DFT results

freestanding Hf0.5Zr0.5O2 membrane with (001) faces and 6 cation layers, derived from the antipolar orthorhombic Pbca polymorph, indexed on a 10.0 × 5.2 × 5.1 Å cell, Hf and Zr in alternate planes, bare, doped with 2 N for O and 1 O vacancy per 53 Å² cell, dopants in the middle layers by r2SCAN+rVV10 (remark: not checked against measurements; the doped film is only metastable; includes a lasting rearrangement of the host) → mean doping-induced bond-vector change in cation layer 1 from the surface, averaged over both faces 0.40 angstrom, mean doping-induced bond-vector change in cation layer 2 from the surface, averaged over both faces 0.31 angstrom, mean doping-induced bond-vector change in cation layer 3 from the surface, averaged over both faces 0.24 angstrom
unsupported 6-cation-layer Hf0.5Zr0.5O2 (-111) slab cleaved from the monoclinic P21/c phase, Hf and Zr planes in alternation, bare slab, 2 La substituted for Hf and 1 O vacancy per 44 Å² cell, dopants at mid-thickness by r2SCAN+rVV10 (remark: not checked against measurements) → mean doping-induced bond-vector change in cation layer 1 from the surface, averaged over both faces 0.08 angstrom, mean doping-induced bond-vector change in cation layer 2 from the surface, averaged over both faces 0.12 angstrom, mean doping-induced bond-vector change in cation layer 3 from the surface, averaged over both faces 0.43 angstrom
a free-standing (10-10) film of 6 cation layers cut from wurtzite (P63mc) AlN, 3×2 cell, bare, doped with 1 Ga for Al per 92 Å² cell, dopants in the outermost cation layer by r2SCAN+rVV10 (remark: not checked against measurements) → average bond-vector distortion on doping, cation layer 1 counted from the dopant side 0.02 angstrom, average bond-vector distortion on doping, cation layer 2 counted from the dopant side 0.00 angstrom, average bond-vector distortion on doping, cation layer 3 counted from the dopant side 0.00 angstrom, average bond-vector distortion on doping, cation layer 4 counted from the dopant side 0.00 angstrom, average bond-vector distortion on doping, cation layer 5 counted from the dopant side 0.00 angstrom, average bond-vector distortion on doping, cation layer 6 counted from the dopant side 0.00 angstrom
freestanding (101)-oriented tetragonal Hf0.5Zr0.5O2 (P42/nmc) thin film with a thickness of 6 cation layers, hkl in the 3.6 × 3.6 × 5.2 Å setting, alternating-plane Hf/Zr ordering, unpassivated, 1 Mg-substituted Hf sites and 1 O vacancy per 45 Å² cell, dopants in the second cation layer by r2SCAN+rVV10 (remark: not checked against measurements; the doped film is only metastable) → average bond-vector distortion on doping, cation layer 1 counted from the dopant side 0.51 angstrom, average bond-vector distortion on doping, cation layer 2 counted from the dopant side 0.32 angstrom, average bond-vector distortion on doping, cation layer 3 counted from the dopant side 0.10 angstrom, average bond-vector distortion on doping, cation layer 4 counted from the dopant side 0.02 angstrom, average bond-vector distortion on doping, cation layer 5 counted from the dopant side 0.01 angstrom, average bond-vector distortion on doping, cation layer 6 counted from the dopant side 0.01 angstrom